First-principles data

Within DFT (r2SCAN), Zr on Y's site next to interstitial H in cubic Y2O3 in Ia-3 (charge 0, C1 symmetry, local vibrational mode: the 2nd highest of 3) is found to have a change in harmonic wavenumber upon deuteration at the defect's H site of -311.3 cm^-1 and a H/D wavenumber ratio in the harmonic approximation on deuteration of the defect of 1.390.